crystal & space group & case & method & ionization potential (IP) [eV] \\
\hline
Ba$_2$SnF$_8$(010) surface & C2/m, #12 & outermost layer 2 F, subsurface Ba$_2$SnF$_4$, from the bulk band edges & hybrid DFT (HSE06) & 9.05 \\
Cu$_2$Ga$_2$Te$_3$Se(11$\bar{1}$) surface & C2, #5 & outermost layer CuGaTeSe, subsurface GaTe, from the bulk band edges & r2SCAN+rVV10 & 4.88 \\